c-Si, complex of a substitutional carbon impurity and a substitutional sulfur impurity, charge state 0, C_3v symmetry
functional: RPBE at r2SCAN's lattice
mean bond length d_C–Si from the defect C to its 3 nearest Si atoms (64-atom host supercell, 1×1×1 k-mesh): 1.880 Å
mean bond length d_S–Si from the defect S to its 3 nearest Si atoms (64-atom host supercell, 1×1×1 k-mesh): 2.323 Å